First-principles data

tetragonal CuH<sub>4</sub>WNTe<sub>4</sub> (I-4) by MACE-MPA-0+D3(BJ) (machine-learned potential) → shear modulus (VRH average) 10.00 GPa, polycrystalline Young's modulus (Hill) 26.97 GPa, elastic stiffness constant C<sub>11</sub> 39.81 GPa, elastic stiffness constant C<sub>12</sub> 23.54 GPa, elastic stiffness constant C<sub>13</sub> 20.74 GPa, elastic stiffness constant C<sub>33</sub> 61.11 GPa
rhombohedral Lu<sub>4</sub>AuCu<sub>2</sub>Ga (R-3m) by MACE-MPA-0 (machine-learned potential) → shear modulus (VRH average) 43.00 GPa, polycrystalline Young's modulus (Hill) 109.2 GPa, elastic stiffness constant C<sub>11</sub> 136.2 GPa, elastic stiffness constant C<sub>12</sub> 49.89 GPa, elastic stiffness constant C<sub>13</sub> 48.00 GPa, elastic stiffness constant C<sub>33</sub> 145.7 GPa